With HSE06+D3(BJ), we obtain for tin diselenide [R-3m] (remark: without LO-TO splitting) a top optical phonon of 262 cm⁻¹.
With LDA, we obtain for ordered Hf0.5Zr0.5B [Amm2] a volume of 12.6 Å³ per atom.